Relaxed structures from a DFT study of Ge on Si's site next to Si on C's site in SiC (P63mc)

They can include metastable forms and reference structures, such as a clean host or a free molecule. Learned potentials proposed many of the starting structures, and made any amorphous part.

A periodic cell (C79GeSi80, charge +1, net moment 1 μB), relaxed in HSE06:
160
Lattice="-6.1558 10.6622 0 7.6948 -2.6655 -10.0772 -12.3116 -5.3311 0" pbc="T T T"
Si -3.079 -0.003 -10.074
Si 1.542 2.668 -10.076
Si -10.811 2.62 -8.253
C -6.234 -5.274 -8.216
C -2.975 -5.239 -8.215
C -7.708 -2.659 -8.195
C -4.619 -2.666 -8.187
C 1.519 -2.661 -8.194
C 4.554 -2.669 -8.191
C -1.521 -2.63 -8.193
C -9.232 -0.024 -8.196
C -6.158 0.003 -8.186
C -3.083 -0.008 -8.187
C 0.004 0.009 -8.192
C 3.071 -0.001 -8.189
C -1.551 2.633 -8.191
C -7.642 2.682 -8.19
C -4.597 2.668 -8.19
C 1.541 2.667 -8.187
C -6.139 5.338 -8.187
C -3.082 5.325 -8.188
C -0.047 5.25 -8.19
Si -6.175 -3.523 -7.555
Si -3.043 -3.5 -7.561
Si -0.005 -3.545 -7.56
Si -7.677 -0.911 -7.551
Si -4.616 -0.893 -7.558
Si -1.53 -0.871 -7.561
Si 1.533 -0.886 -7.563
Si -6.104 1.776 -7.551
Si -3.076 1.76 -7.557
Si 0.001 1.775 -7.561
Si 3.072 1.774 -7.558
Si -4.612 4.443 -7.555
Si -1.571 4.388 -7.56
Si -3.124 7.103 -7.56
Ge -4.578 -5.987 -7.45
Si 4.598 -0.892 -7.548
Si 1.523 4.432 -7.544
Si -7.663 4.467 -7.542
Si -8.97 1.649 -7.434
Si -0.23 6.947 -7.445
C -7.686 -6.227 -5.657
C -9.233 -3.555 -5.666
C -6.16 -3.554 -5.661
C -3.079 -3.55 -5.667
C -10.777 -0.881 -5.656
C -7.697 -0.89 -5.661
C -4.623 -0.892 -5.668
C -1.539 -0.885 -5.668
C 1.54 -0.889 -5.67
C -6.151 1.779 -5.66
C -3.08 1.772 -5.665
C 0.001 1.779 -5.668
C -7.696 4.448 -5.65
C -4.619 4.441 -5.662
C -1.547 4.434 -5.665
C -6.159 7.109 -5.667
C -3.084 7.104 -5.668
C -12.352 1.749 -5.591
C -9.202 1.765 -5.608
C -10.767 4.478 -5.529
Si -1.542 -2.663 -5.05
Si -3.084 -0.005 -5.051
Si 0.001 0.001 -5.051
Si 3.082 -0.004 -5.051
Si -4.617 7.995 -5.052
Si -6.173 -5.316 -4.993
Si -7.698 -2.67 -5.035
Si -4.619 -2.666 -5.039
Si -9.236 -0.022 -5.008
Si -6.155 -0.001 -5.035
Si -10.786 2.662 -5.022
Si -7.669 2.682 -5.004
Si -4.61 2.667 -5.036
Si -1.542 2.662 -5.048
Si 1.538 2.667 -5.049
Si -6.151 5.337 -5.034
Si -3.081 5.329 -5.039
Si -0.015 5.306 -5.003
Si -9.214 5.354 -4.988
Si -1.563 7.996 -5.007
C -9.221 -5.335 -3.169
C -10.769 -2.652 -3.169
C -4.619 -2.668 -3.151
C -6.159 0 -3.15
C -3.091 -0.008 -3.169
C 0.002 -0.001 -3.157
C -4.617 2.665 -3.15
C -1.54 2.673 -3.166
C -3.076 5.332 -3.152
C -7.706 7.988 -3.171
C -4.607 7.99 -3.172
C -7.695 -2.665 -3.149
C -12.314 -0.011 -3.127
C -9.233 0 -3.136
C -13.858 2.667 -3.129
C -10.774 2.659 -3.14
C -7.688 2.672 -3.132
C -12.319 5.336 -3.12
C -9.222 5.337 -3.118
C -6.152 5.334 -3.147
Si -10.744 -4.426 -2.575
Si -1.565 0.898 -2.572
Si -6.158 8.851 -2.578
Si -7.697 -4.438 -2.509
Si -12.312 -1.786 -2.518
Si -9.228 -1.776 -2.518
Si -6.155 -1.777 -2.519
Si -3.079 -1.78 -2.528
Si -13.854 0.886 -2.511
Si -10.776 0.884 -2.506
Si -7.691 0.891 -2.513
Si -4.62 0.888 -2.523
Si -15.394 3.558 -2.522
Si -12.315 3.554 -2.507
Si -9.233 3.554 -2.508
Si -6.148 3.56 -2.51
Si -3.08 3.556 -2.526
Si -10.771 6.223 -2.507
Si -7.687 6.221 -2.508
Si -4.613 6.219 -2.524
C -10.726 -4.416 -0.699
C -1.575 0.906 -0.69
C -6.158 8.832 -0.705
C -12.309 -1.783 -0.622
C -9.221 -1.767 -0.631
C -6.153 -1.776 -0.625
C -13.851 0.888 -0.618
C -10.774 0.886 -0.618
C -7.691 0.894 -0.626
C -4.619 0.888 -0.627
C -9.236 3.549 -0.62
C -15.391 3.558 -0.624
C -12.312 3.553 -0.616
C -6.152 3.558 -0.62
C -3.082 3.558 -0.634
C -13.847 6.223 -0.617
C -10.77 6.22 -0.618
C -7.693 6.214 -0.618
C -4.614 6.22 -0.628
C -9.234 8.882 -0.63
Si 0.016 -0.009 -0.33
Si -10.756 -2.651 -0.021
Si -7.69 -2.661 0.001
Si -12.312 -0.002 0.001
Si -9.227 0.009 -0.002
Si -6.158 0.001 -0.004
Si -3.084 -0.008 -0.012
Si -13.85 2.665 -0.002
Si -7.692 2.669 -0.001
Si -4.616 2.665 -0.002
Si -1.545 2.671 -0.023
Si -15.382 5.333 -0.017
Si -12.307 5.332 -0.001
Si -9.235 5.323 0
Si -3.079 5.332 -0.008
Si -10.774 7.995 0
Si -7.704 7.988 -0.01
Si -4.615 7.996 -0.025

A periodic cell (C79GeSi80), relaxed in HSE06:
160
Lattice="-6.1558 10.6622 0 7.6948 -2.6655 -10.0772 -12.3116 -5.3311 0" pbc="T T T"
Si 0.004 -5.33 -10.075
Si -4.618 -2.669 -10.076
Si -6.155 0 -10.075
Si -3.078 -0.004 -10.075
Si -4.61 2.666 -10.076
Si 1.543 2.67 -10.076
C -6.248 -5.253 -8.216
C -2.98 -5.244 -8.213
C -7.702 -2.662 -8.195
C -4.619 -2.668 -8.188
C 1.511 -2.662 -8.194
C 4.536 -2.665 -8.192
C -1.525 -2.632 -8.192
C -9.198 -0.059 -8.188
C -6.149 -0.003 -8.186
C -3.079 -0.008 -8.188
C 0.003 0.01 -8.193
C 3.065 0.001 -8.191
Si -10.774 2.615 -8.228
C -1.544 2.637 -8.192
C -7.612 2.669 -8.183
C -4.585 2.664 -8.189
C 1.541 2.669 -8.188
C -6.141 5.335 -8.186
C -3.081 5.327 -8.189
C -0.041 5.261 -8.19
Si -6.183 -3.526 -7.562
Si -3.048 -3.51 -7.564
Si -0.01 -3.549 -7.561
Si -7.68 -0.918 -7.558
Si -4.615 -0.895 -7.561
Si -1.53 -0.873 -7.563
Si 1.53 -0.886 -7.565
Si 4.596 -0.886 -7.555
Si -6.103 1.777 -7.557
Si -3.07 1.762 -7.56
Si 0.006 1.779 -7.563
Si 3.076 1.778 -7.562
Si -4.611 4.44 -7.558
Si -1.562 4.397 -7.563
Si 1.539 4.442 -7.55
Si -3.127 7.108 -7.564
Ge -4.613 -5.999 -7.475
Si -9.014 1.656 -7.464
Si -7.671 4.449 -7.549
Si -0.223 6.98 -7.467
C -7.687 -6.225 -5.659
C -9.232 -3.554 -5.667
C -6.16 -3.555 -5.662
C -3.077 -3.551 -5.668
C -10.772 -0.879 -5.658
C -7.691 -0.896 -5.66
C -4.619 -0.894 -5.669
C -1.537 -0.886 -5.669
C 1.54 -0.889 -5.671
C -6.144 1.775 -5.66
C -3.076 1.772 -5.667
C 0.003 1.78 -5.67
C -7.697 4.441 -5.652
C -4.617 4.44 -5.663
C -1.545 4.436 -5.668
C -6.159 7.108 -5.667
C -3.086 7.106 -5.669
C -12.351 1.754 -5.599
C -9.192 1.756 -5.597
C -10.771 4.477 -5.535
Si -1.543 -2.665 -5.051
Si -3.083 -0.006 -5.053
Si 0.002 0.002 -5.05
Si 3.083 -0.003 -5.051
Si -1.539 2.665 -5.051
Si 1.541 2.672 -5.051
Si -4.618 7.995 -5.052
Si -6.168 -5.318 -4.998
Si -7.695 -2.669 -5.036
Si -4.618 -2.668 -5.042
Si -9.224 -0.015 -5.011
Si -6.153 -0.004 -5.04
Si -10.772 2.657 -5.037
Si -7.672 2.667 -5.01
Si -4.61 2.664 -5.039
Si -9.219 5.347 -4.999
Si -6.154 5.332 -5.039
Si -3.08 5.33 -5.043
Si -0.01 5.313 -5.012
Si -1.559 7.996 -5.012
C -9.223 -5.335 -3.168
C -10.769 -2.654 -3.168
C -4.618 -2.668 -3.152
C -6.158 -0.002 -3.151
C -3.091 -0.007 -3.173
C 0 0.001 -3.159
C -4.615 2.666 -3.152
C -1.54 2.675 -3.171
C -3.076 5.333 -3.155
C -7.704 7.99 -3.17
C -4.607 7.992 -3.171
C -7.694 -2.668 -3.148
C -12.313 -0.01 -3.132
C -9.231 -0.005 -3.133
C -13.858 2.668 -3.131
C -10.773 2.659 -3.143
C -7.684 2.671 -3.131
C -12.32 5.336 -3.121
C -9.222 5.336 -3.123
C -6.152 5.334 -3.15
Si -10.746 -4.428 -2.567
Si -1.567 0.901 -2.57
Si -6.156 8.856 -2.569
Si -7.697 -4.44 -2.507
Si -12.311 -1.784 -2.519
Si -9.228 -1.777 -2.516
Si -6.156 -1.778 -2.519
Si -3.079 -1.778 -2.528
Si -13.852 0.887 -2.513
Si -10.773 0.884 -2.51
Si -7.692 0.89 -2.514
Si -4.62 0.888 -2.524
Si -15.394 3.558 -2.518
Si -12.312 3.552 -2.51
Si -9.232 3.552 -2.513
Si -6.149 3.559 -2.511
Si -3.08 3.558 -2.528
Si -10.771 6.221 -2.51
Si -7.688 6.221 -2.51
Si -4.613 6.221 -2.524
C -10.73 -4.418 -0.694
C -1.582 0.911 -0.698
C -6.156 8.839 -0.699
C -12.311 -1.783 -0.623
C -9.222 -1.77 -0.629
C -6.154 -1.777 -0.625
C -13.851 0.888 -0.621
C -10.774 0.886 -0.619
C -7.693 0.894 -0.625
C -4.623 0.889 -0.63
C -9.235 3.55 -0.622
C -15.391 3.557 -0.622
C -12.31 3.553 -0.618
C -6.153 3.56 -0.621
C -3.086 3.561 -0.639
C -13.847 6.221 -0.617
C -10.769 6.22 -0.62
C -7.693 6.217 -0.62
C -4.614 6.221 -0.63
C -9.234 8.885 -0.631
Si 0 0.002 -0.297
Si -10.758 -2.656 -0.015
Si -9.229 0.007 -0.002
Si -6.161 0.001 -0.004
Si -3.086 -0.002 -0.01
Si -7.692 2.67 -0.002
Si -4.618 2.667 -0.004
Si -1.552 2.673 -0.019
Si -15.383 5.332 0
Si -9.232 5.325 -0.001
Si -3.08 5.332 -0.004
Si -10.773 7.996 -0.001
Si -7.699 7.993 -0.007
Si -4.613 7.995 -0.006
